{"formula": "interstitial H atom close to the interface of a-Al2O3 with bixbyite-type In2O3(001)", "case": "depth 2.6 Å in bixbyite In2O3 (from interface 2), 1 O neighbours at q = +1, 1 In neighbours at q = -1", "xc": "r2SCAN", "remark": "one site in one model; shallow levels aren't counted", "lowest-energy charge state throughout the gap of In2O3 (bixbyite) [e]": 1}